DFT results

Calculations on H at an interstitial site paired with a vacancy on the vanadium sublattice (Hᵢ–v_V) in hexagonal vanadium disilicide (P6₂22, No. 180) with PBEsol (remark: not checked against measurements) yield a defect formation energy relative to the lowest-energy H site at the V-rich limit where a native defect becomes spontaneous of 3.10 eV, a defect formation energy relative to the lowest-energy H site at the Si-rich limit where a native defect becomes spontaneous of 0.00 eV and a defect formation energy relative to the lowest-energy H site, with chemical potentials halfway between their extremes of 1.32 eV.